| crystal | space group | functional | plasma frequency [eV] | rms Fermi velocity [×10⁵ m/s] | resistivity times mean free path [×10⁻¹⁶ Ω m²] | lowest plasma frequency [eV] | highest plasma frequency [eV] | resistivity times mean free path along best axis [×10⁻¹⁶ Ω m²] |
|---|---|---|---|---|---|---|---|---|
| Zr5Zn3In | P63/mcm | r2SCAN | 2.04 | 2.06 | 28.0 | 1.45 | 2.88 | 14.8 |